First-principles data

RbAg₂MnCl₆ [P1̄]; r2SCAN+U+rVV10; Cl 3p electron count per atom (filled states) 5.6; occupied Cl 3p band centre relative to the VBM -2.70 eV
CsTl2In3Br6 [C2/m]; r2SCAN+rVV10; hole effective mass at 25° from [101] 0.48 m_e; hole effective mass at 12° from [101̄] 1.2 m_e; hole effective mass along [010] 1.2 m_e
platinum ditelluride (PtTe₂) [R3̄m]; r2SCAN+rVV10; Pt 5d electron count per atom (filled states) 8.8; barycentre of the filled part of the Pt 5d band referenced to the Fermi energy -4.34 eV; Te 5s electron count per atom (filled states) 1.9; barycentre of the filled part of the Te 5s band referenced to the Fermi energy -11.86 eV; Te 5p electron count per atom (filled states) 4.1; barycentre of the filled part of the Te 5p band referenced to the Fermi energy -3.57 eV
BiInS3 [P21/m]; r2SCAN shifted to the HSE06 gap with spin–orbit coupling; calculated E_onset − E_g 0.16 eV; direct-transition absorption onset at α = 10 × 10⁴ cm⁻¹ 2.11 eV; direct-transition absorption coefficient α(589 nm) 9.8 per μm; ideal solar conversion efficiency of a 0.5 micron thick PV cell without phonon-assisted absorption 25.9 %
La₈Ga₂Sn [C2/m], 119Sn Mössbauer effect; r2SCAN; Sn isomer shift δ (vs. CaSnO₃ or SnO₂) 1.84 mm/s; Sn Mössbauer ΔE_Q 0.35 mm/s; EFG tensor eigenvalue V_zz for Sn -3.80 ×10²¹ V/m²; EFG asymmetry (Sn) 0.82
UH₁₂C₈O₆ [P1̄]; r2SCAN+rVV10; intralayer electron effective mass 31 m_e; density-of-states mass of conduction electrons 33 m_e; electron effective density of states (Nc) at 300 K 4.7e+21 cm⁻³; energy distance from the lowest conduction band to the next 0.01 eV; hole eff. mass 1.9 m_e; in-plane effective mass of holes 1.3 m_e
Hf₄Zn₂Al₅ [P2/m]; r2SCAN; EFG tensor eigenvalue V_zz for Zn 2.58 ×10²¹ V/m²; EFG asymmetry (Zn) 0.55; abs(C_Q) for Zn 7.61 MHz; highest NQR transition frequency for Zn 2.17 MHz
Cs₂Cu₂CdBr₆ [C2/m]; r2SCAN+rVV10; electron effective mass 0.25 m_e
LaPt₂Cu [R3̄m]; r2SCAN; real dielectric function ε_1(633 nm) 4.0; absorptive part ε_2 of the complex permittivity for 633 nm light 23
C₈H₁₄O₄ [P1]; r2SCAN+rVV10; effective mass of electrons (4° from the normal to the a–c plane) 5.6 m_e; conduction-band effective mass along a 6.0 m_e; electron effective mass at 5° from the c axis 25 m_e
Rb2Pu(PO4)2 [P-3]; r2SCAN+U; Pu-projected spin moment magnitude from a calculation with spin-orbit coupling 3.43 μB; net μ_spin (SOC) 3.85 μB per formula unit
Y6AsTe2Se3 [C2/m]; r2SCAN+rVV10; shear modulus 40.0 GPa; Young's modulus E 102 GPa; Poisson ratio (ν) 0.27; theoretical density 5.95 g/cm^3; bulk modulus −V(∂P/∂V) 75.4 GPa; universal anisotropy factor A_U 1.7
HfTiP2 [P-6m2]; r2SCAN; ω_p 2.75 eV; Fermi velocity v_F (rms) 3.70 ×10⁵ m/s; ρλ 26.0 ×10⁻¹⁶ Ω m²; smallest intraband plasma frequency 2.02 eV; Drude plasma energy (maximum over directions) 3.05 eV; ρλ along the most favorable axis 22.3 ×10⁻¹⁶ Ω m²
Pd₆PtBi [P4/mmm]; r2SCAN; Fermi-level density of states g(E_F) in the presence of SOC 0.98 per eV per atom
Y₂TiZnAs₂O₂ [P4̄m2]; r2SCAN; logarithmic volume derivative of the magnetic moment 9.74; bulk modulus −V(∂P/∂V) 85.8 GPa
RhIr₄Al₅ [P4/mmm]; r2SCAN; ρλ along the worst axis 31.7 ×10⁻¹⁶ Ω m²